- BaPb$_2$ (space group P$\bar{3}$m1): DFT (LDA) enthalpy of formation -0.56 eV atom⁻¹